Computed values

According to PBEsol, NiB$_{4}$ (space group R-3m, No. 166) (-2% isotropic strain within the (0001) plane) has a lowest zone-centre optic mode frequency (negative when imaginary) of 298.7 cm⁻¹.